{"formula": "monoclinic Mn₂PtNi₆ intermetallic", "sg": "C2/m, monoclinic", "xc": "DFT (PBEsol)", "magnetic moment [μ_B/atom]": 1.04}
{"formula": "IrNiO4", "case": "(010) film, about 12 Å thick ({110} on the underlying tetragonal axes), with S for the outermost O", "xc": "HSE06 hybrid DFT", "magnetic moment [μ_B/atom]": 0.26}